First-principles data

aqueous conversion of [Cu(C10H8N2)(H2O)2]⁺ (distorted tetrahedral, singlet, ligand bound by 2 ring N) to [Cu(C10H8N2)(H2O)]⁺ (trigonal planar, singlet, ligand bound by 2 ring N), balanced by liquid water; ligand, in any protonation state: 2,2′-bipyridine
functional: LC-ωPBE-D3(BJ)/SMD//B3LYP-D4 with no outer waters
remark: not checked against measurements
ΔG⦵ at 25 °C: -8.6 kJ/mol

Y₂Si₂O₇ glass, reaction Y-O + NH3 → Y-NH2 + H-O of one molecule with one Y-O bond, at one 2.37 Å bond picked as typical, with the attacked Y bonded to 7 O, and the leaving O to 1 Si and 2 Y at angles of 87° and 129° to the bond
functional: r2SCAN on r2SCAN+rVV10 geometries
remark: barely checked against measurements; a learned potential made the glass; other bonds change too; probably about 0.2 eV too low, to judge by coupled cluster on molecules; the search is unsure in glasses with a metal; the attacked bond doesn't fully break
energy of the transition state with respect to the separated reactants (free molecule and glass): 2.77 eV
E_act with respect to the molecule's most favorable state next to the bond: 0.71 eV

amorphous In-Ga oxide (In:Ga = 1:5), Ga atom (bonded to 4 O; to 5 O without the defect; 2.20 Å from the defect) at an O vacancy holding one H (charge +1; as H on metal; the missing O was bonded to 4 Ga; nearest metals Ga at 1.9 Å, Ga at 2.2 Å, Ga at 2.3 Å, Ga at 2.5 Å and Ga at 3.3 Å)
functional: LAK on r2SCAN geometries
remark: such values missed their lab check; a learned potential made the glass
⁷¹Ga C_Q: 16.0 MHz

antiparallel heterobilayer of MgCl₂ (top) and PtS₂ (bottom) at the halfway point of the slide from AbC AcB to AbC BaC, sites lettered from the bottom, anions in capitals, strained to a common lattice
functional: HSE06-D3(BJ) on r2SCAN+rVV10 geometries
remark: not checked against measurements; sensitive to the layer spacing, which this method didn't relax
energy referenced to the AbC AcB stacking order: 18.52 meV per unit cell

amorphous Ga-Zn-O with Ga:Zn = 2:1, O atom (bonded to 3 Ga; 2.49 Å from the defect) at an O vacancy (charge +2; the missing O was bonded to 2 Ga and 1 Zn; nearest metals Ga at 1.8 Å, Zn at 2.3 Å, Ga at 2.4 Å, Ga at 3.1 Å and Ga at 3.1 Å)
functional: r2SCAN meta-GGA
remark: not checked against measurements; a learned potential made the glass; without the cell's charged background, about 0.2 eV higher per unit of positive charge; with the core hole its sign may differ
initial-state O 1s core-level shift (CLS) from the mean O binding energy in the defect-free film: 0.65 eV
initial-state ΔBE(O 1s) vs. the same atom without the defect: 0.29 eV

near-interface H interstitial in SiO₂/Ge(001), 4.2 Å into the Ge from interface 2, bonded to 2 Ge at charge +1, bonded to 1 Ge at charge -1
functional: HSE06 hybrid DFT
remark: one site in one model; its depth differs with its charge; this method missed its lab check
effective correlation energy U (negative for negative-U behavior), charge state 0: 0.01 eV

α-cristobalite SiO2(101) with 4.9 single silanols per nm², band of the O-H stretch of hydrogen-bonded OH bonded to Ru and Si (one mode per cell) at the reacting site after the step O-Ru(C5H5)(CO)2* + H2O → O-Ru(OH)(CO)2* + CpH (earlier: RuCpEt(CO)2 binds at O-H and loses Et as C2H6), 1.6 nm² cell
functional: rev-vdW-DF2
remark: not checked against measurements; the product may have lower forms
integrated IR absorption intensity per cell, polarised along the surface normal: 51 km/mol

Ga_Al defect near the interface between amorphous Al₂O₃ and the amorphous In₃GaZn₂O₈ beneath it, 4.4 Å into the amorphous Al2O3 from interface 2, at a site bonded to 5 O
functional: HISS
remark: one site in one model; shallow levels aren't counted
charge state stable throughout the band gap of amorphous In₃GaZn₂O₈: 0.00 e

otherwise clean AlN(10-10) surface, reaction H2(g) + C2H5* → H* + C2H6(g) (exchange with a surface group; the molecule's H atom bonds to the surface group's C atom, and the rest of the molecule stays on the surface) at a surface Al atom, a neighbouring N bears H, 1.23 nm² cell
functional: transition-state theory on HSE06-D3(BJ)//r2SCAN+rVV10
remark: not checked against measurements
log10(rate/s⁻¹) per free site from the gas at 1 Torr, 1100 °C: 1.1
log10(rate/s⁻¹) per free site from the gas at 1 Torr, 1350 °C: 1.5
log10(rate/s⁻¹) per free site from the gas at 1 Torr, 1600 °C: 1.8

W substituting for Zn, with H added, near the a-Al₂O₃/a-InGaZn₄O₇ interface, 0.0 Å into the amorphous Al2O3 from interface 1
functional: HSE06 hybrid DFT
remark: one site in one model; the passivant doesn't stay bonded at the defect; its depth differs with its charge
total spin moment in charge state +3: 2 Bohr magnetons
Hirshfeld spin moment of the W atom carrying the most spin, charge state +3: 1.55 Bohr magnetons

amorphous In-Zn-O with In:Zn = 1:5, Zn atom (bonded to 4 O; 3.61 Å from the defect) at an O vacancy holding one H (charge +1; as H on metal; the missing O was bonded to 1 In and 3 Zn; nearest metals Zn at 2.0 Å, Zn at 2.2 Å, In at 2.6 Å, Zn at 2.7 Å and Zn at 3.2 Å)
functional: LAK on r2SCAN geometries
remark: such values missed their lab check; a learned potential made the glass
⁶⁷Zn C_Q: -12.4 MHz

Al substituting for Ru at the coincidence interface of RuAl(110) with N-terminated TiN(111), one antisite atom per 1.64 nm², matched at 13:21 surface cells, rotated by 11.3°, TiN strained by 1.7% and -1.2%
functional: r2SCAN meta-GGA
remark: not checked against measurements; an idealized interface, with no sites tried inside the TiN
minimum segregation energy over all sites, relative to a substitutional site in bulk RuAl (negative if bound): -1.21 eV

aqueous conversion of [Co(C2HO4)(H2O)5]²⁺ (octahedral, singlet, ligand bound by 1 carboxyl O, protonated at carboxyl O) to [Co(C2HO4)(H2O)4]²⁺ (octahedral, singlet, ligand bound by 2 carboxyl O, protonated at carboxyl O), balanced by liquid water; ligand, in any protonation state: oxalate
functional: LC-ωPBE-D3(BJ)/SMD//B3LYP-D4 with no outer waters
remark: not checked against measurements
ΔG⦵ at 25 °C: -7.5 kJ/mol

GaN, defect pair of scandium at the gallium position and fluorine at the nitrogen position, net spin 0 μB at charge +2 and 1 μB at charge +1
functional: r2SCAN meta-GGA
remark: one charge is never the lowest (negative U); one vibration describes it poorly; such barriers missed their lab check, and real ones can be far lower
classical barrier for hole capture at charge state +1 (configuration-coordinate diagram): 0.14 eV

amorphous Ga-Zn-O with Ga:Zn = 5:1, O atom (bonded to 3 Ga; 3.36 Å from the defect) at an O vacancy holding two H (charge 0; as two H on metals; the missing O was bonded to 3 Ga; nearest metals Ga at 1.7 Å, Ga at 1.9 Å, Ga at 2.3 Å, Ga at 3.3 Å and Ga at 3.4 Å)
functional: LAK on r2SCAN geometries
remark: such values missed their lab check; a learned potential made the glass
C_Q(¹⁷O): 5.37 MHz

GaAs, defect pair of beryllium at the gallium position and an arsenic-on-gallium antisite defect, charge 0, spin 1/2, about Cs symmetry, nucleus: Ga with 4 As at 2.45 to 2.46 Å, 6.13 Å from the atom with the most spin
functional: DD-PBE0 on HSE06 geometries
N↑ − N↓ in the atom's Voronoi cell: 0.008 electrons

Ni3Si in Pm-3m, Bi on Ni's site, rich limits set by the pure elements or spontaneous vacancies, ignoring other compounds
functional: r2SCAN meta-GGA
remark: not checked against measurements
solution energy of Bi under Ni-rich conditions, relative to bulk Bi: 4.36 eV
solution energy of Bi under Si-rich conditions, relative to bulk Bi: 3.78 eV

amorphous HfO₂ with 6.7 F atoms/nm², O atom (in CHO2; bonded to C, and to Hf of the surface; one of 2 alike) of reacted HCOOH (split into CHO2 (on Hf) and H (on O)), coverage 0.84 per nm²
functional: HSE06 ΔSCF on r2SCAN+rVV10 geometries
remark: its lab check passed, but had no case like this; one small patch, and a learned potential made the glass; the surface is metastable, as it has a lower form; other products may be lower
O 1s BE (vs. E_vac of the adsorbate-free surface, one-point calibration to experiment): 537.43 eV
O 1s binding energy shift relative to the substrate peak: 1.81 eV

gaseous MgCp, name: (cyclopentadienyl)magnesium
functional: binary-encounter-Bethe (BEB) theory on G0W0 levels//ωB97X-D3(BJ)
remark: not checked against measurements
electron-impact TICS at 8 eV: 0.377 Å²
electron-impact TICS at 10 eV: 1.50 Å²
electron-impact TICS at 12 eV: 2.76 Å²
electron-impact TICS at 15 eV: 4.73 Å²
electron-impact TICS at 20 eV: 7.97 Å²
electron-impact TICS at 30 eV: 12.2 Å²

gaseous O2, name: oxygen
functional: binary-encounter-Bethe (BEB) theory on G0W0 levels//ωB97X-D3(BJ)
remark: not checked against measurements
electron-impact TICS at 15 eV: 0.104 Å²
electron-impact TICS at 20 eV: 0.416 Å²
electron-impact TICS at 30 eV: 1.28 Å²
electron-impact TICS at 50 eV: 2.27 Å²
electron-impact TICS at 70 eV: 2.68 Å²
electron-impact TICS at 100 eV: 2.86 Å²

gas-phase reaction between AlCl₃ and GeH₂ yielding the insertion product Al(GeH₂Cl)Cl₂
functional: transition-state theory with Eckart tunneling on PW6B95-D3(BJ)//ωB97X-D3(BJ)
remark: the same calculation in ωB97M-V missed its lab check on rates; in ωB97M-V at 300 °C it's limited by collisions, so only an upper bound; overstated, as the saddle lies below the reactants; may be far slower at low pressure
log10 k_HPL at 100 °C (k in cm³/molecule/s): -9.5
log10 k_HPL at 200 °C (k in cm³/molecule/s): -9.4
log10 k_HPL at 300 °C (k in cm³/molecule/s): -9.4
log10 k_HPL at 400 °C (k in cm³/molecule/s): -9.4

bilayer of ZrSSe (S-Zr-Se from the bottom) in AbC BaC stacking, sites lettered from the bottom, anions in capitals
functional: HSE06 on r2SCAN+rVV10 geometries
remark: not checked against measurements
theoretical E_gap: 1.38 eV

amorphous 10:1:1 indium-gallium-zinc oxide, Ga atom (bonded to 5 O; 2.96 Å from the defect) at an O vacancy holding two H (charge 0; as two H on metals; the missing O was bonded to 2 Ga and 1 Zn; nearest metals Ga at 1.6 Å, Ga at 2.1 Å, Zn at 2.1 Å, Ga at 3.2 Å and In at 3.5 Å)
functional: r2SCAN meta-GGA
remark: not checked against measurements; a learned potential made the glass; includes a lasting rearrangement of the glass; with the core hole its sign may differ
initial-state Ga 1s core-level shift (CLS) from the mean Ga binding energy in the defect-free film: -0.03 eV
initial-state ΔBE(Ga 1s) vs. the same atom without the defect: -0.17 eV

gaseous YbC10H12N in the saturated vapor over solid Yb2(C5H5)4(NH2)2, molecular crystal, space group I222
functional: r2SCAN+rVV10//rev-vdW-DF2
remark: the same calculation in rev-vdW-DF2 missed its lab check on differences between like compounds; melting and decomposition are ignored
vapor mole fraction y_i at P_sat = 1 Torr: 5e-06